Simulation summary

Calculations on HgLi4GeO4 [C2/m] (at 12 gigapascals) with DFT (PBEsol) (remark: doubtful) yield a density of electronic states g(E) within roughly 0.2 eV on either side of the Fermi level of 0.133 states/eV per atom.

With DFT (r2SCAN), we obtain for Zr2CN [C2/m] (+2.4% biaxial strain in the (001) plane) a density of electronic states g(E) within roughly 0.2 eV on either side of the Fermi level of 0.255 states/eV per atom, a strain-induced change in total energy of 23.11 meV per atom and a mean in-plane normal stress in the tension-positive convention of 11.84 GPa.

Calculations on W2ZrHfP4 [Pmm2] with DFT (PBEsol) (remark: doubtful) yield a density of electronic states g(E) within roughly 0.2 eV on either side of the Fermi level of 0.159 states/eV per atom.

Calculations on MnSiSb2 [P3m1] (+3% biaxial strain in the (0001) plane, other dimensions held) with DFT-LDA yield a density of electronic states g(E) within roughly 0.2 eV on either side of the Fermi level of 0.573 states/eV per atom, a Fermi velocity averaged over the Fermi surface of 3.613 10⁵ m/s, a spin polarization near the Fermi level of -40.78 %, a highest spin moment of any atom of 3.293 μ_B, a strain-induced change in total energy of 12.92 meV per atom and a mean in-plane normal stress in the tension-positive convention of 2.515 GPa.